Calculated properties

According to r2SCAN, an O atom (bonded to 4 In; 3.14 Å from the defect) at an O vacancy holding two H (charge 0; as two H on metals; the missing O was bonded to 4 In; nearest metals In at 2.1 Å, In at 2.2 Å, In at 2.3 Å, In at 2.3 Å and In at 3.4 Å) in amorphous oxide with a metal composition of In:Ga:Zn = 10:1:1 (remark: such values missed their lab check; a learned potential made the glass) has an oxygen-17 quadrupolar coupling C_Q of -1.72 MHz and an electric-field-gradient (EFG) asymmetry η of 0.27.